First-principles data

[derived from HSE06, and from the study of doping limits (r2SCAN, against HSE06's band edges)] Al1 Mg1 Na1 P2 in P2₁/c: span between the two doping limits = 1.60 eV
[derived from HSE06, and from the study of doping limits (r2SCAN, against HSE06's band edges)] Li1 Mg1 Na1 Si1 Te4 in Pc: span between the two doping limits = 0.72 eV
[derived from HSE06, and from the study of doping limits (r2SCAN+rVV10, against HSE06's band edges)] Na2GeSe3 in P21/c: span between the two doping limits = 1.53 eV
[derived from HSE06, and from the study of doping limits (r2SCAN, against HSE06's band edges)] Al5 C20 N4 P1 Si18 in Pm: span between the two doping limits = -0.01 eV
[derived from HSE06, and from the study of doping limits (r2SCAN+rVV10, against HSE06's band edges)] Ga1 In1 Li2 Se6 Si2 Te2 in P1: span between the two doping limits = 0.72 eV
[derived from HSE06, and from the study of doping limits (r2SCAN+rVV10, against HSE06's band edges)] Na4P2Se6 in P-1: span between the two doping limits = 1.00 eV
[derived from HSE06, and from the study of doping limits (r2SCAN+rVV10, against HSE06's band edges)] Ba1 S4 W1 in I4₁/acd: span between the two doping limits = 2.08 eV
[derived from HSE06, and from the study of doping limits (r2SCAN, against HSE06's band edges)] O4 Pd1 Zn2 in P4₁22: span between the two doping limits = 1.39 eV